MgCu2-type Pd2Ba (+2.4% equibiaxial strain in (001)) was studied in GGA-PBEsol, where its energy relative to the unstrained structure equals 6.543 meV per atom and its mean in-plane stress σ∥ (positive = tensile) equals 2.187 GPa.
Within GGA-PBEsol, marcasite-type RuAs2 in Pnnm (+1.6% biaxial strain in the (001) plane) (remark: doubtful: the k-points may have missed a band edge, or a crossing of bands) is found to have a calculated energy gap of 0.49 eV. Experiment gives unstrained RuAs2 (Pnnm) a band gap of 0.8 eV.